First-principles data

hafnium aluminum carbide (Hf3Al3C5) (#194), N at infinite dilution by r2SCAN → ΔH_sol(N on C site) -2.35 eV, enthalpy of solution of N substituting for C at the solubility limit 0.87 eV, relaxation volume of N on the C site -1.8 Å3
zirconium aluminum carbide (Zr4AlC2) (#63), N at infinite dilution by PBEsol → ΔH_sol(N on C site) -3.87 eV, enthalpy of solution of N substituting for C at the solubility limit 0.11 eV, relaxation volume of N on the C site -2.8 Å3
niobium aluminum carbide (Nb4AlC2) (#63), N at infinite dilution by PBEsol → ΔH_sol(N on C site) -2.47 eV, enthalpy of solution of N substituting for C at the solubility limit 0.35 eV, relaxation volume of N on the C site -1.2 Å3
ZrNbC2 (R-3m), dilute N solute by r2SCAN → ΔH_sol(N on C site) -1.75 eV, enthalpy of solution of N substituting for C at the solubility limit 0.40 eV, relaxation volume of N on the C site -1.2 Å3